formula, symmetry, theory, "abs. cross section per particle volume (small sphere in water, 400–700 nm) [μm²/μm³]", "abs. cross section per particle volume (small sphere in water, 700–1350 nm) [μm²/μm³]"
La4IrZn, "F-43m, #216", r2SCAN meta-GGA, 21, 3.6